{"compound": "Al5NAs4", "space_group": "R3m", "method": "PET-OMAD-S (machine-learned potential)", "elastic stiffness coefficient c11 [GPa]": 85.69, "elastic stiffness coefficient c12 [GPa]": 95.29, "elastic stiffness coefficient c13 [GPa]": 45.38, "elastic stiffness coefficient c33 [GPa]": 168.9, "elastic stiffness coefficient c44 [GPa]": 30.15}
{"compound": "RbMgAuS2", "space_group": "No. 67", "method": "PBEsol", "E_form [eV atom⁻¹]": -1.03}
{"compound": "Ba2RuZnO6", "space_group": "No. 225", "method": "MACE-MPA-0 (machine-learned potential)", "remark": "not the ground state", "E_form [eV atom⁻¹]": -1.95}
{"compound": "ordered AlSCl0.5Br0.5", "space_group": "No. 8", "method": "BLYP+D3", "average volume per atom [Å3/atom]": 25.1}
{"compound": "FeRh2In", "space_group": "No. 166", "system": "biaxially strained by -1% in the (0001) plane", "method": "PBEsol+SOC", "remark": "not the ground state", "density of states within about 0.4 eV of the Fermi energy [states/eV per atom]": 0.948, "largest local magnetic moment (spin contribution) [μ_B]": 3.235, "largest magnitude of the atomic orbital moment μL [μ_B]": 0.083}
{"compound": "PdSi", "space_group": "Pm-3m", "method": "HSE06", "calculated E_gap [eV]": 0.00, "measured": "PdSi (B31, Pnma): band gap 0 eV (a metal, no gap)"}
{"compound": "Cs2SiH6", "space_group": "No. 225", "method": "PET-OMAD-S (machine-learned potential)", "VRH shear modulus G [GPa]": 8.03, "Young's modulus E in the Hill approximation [GPa]": 20.71, "elastic stiffness coefficient c11 [GPa]": 26.39, "elastic stiffness coefficient c12 [GPa]": 11.35, "elastic stiffness coefficient c44 [GPa]": 8.39, "ν_VRH": 0.289}
{"compound": "Y2PbSnO6", "space_group": "No. 148", "method": "M06-SX", "calculated min. direct gap [eV]": 4.651}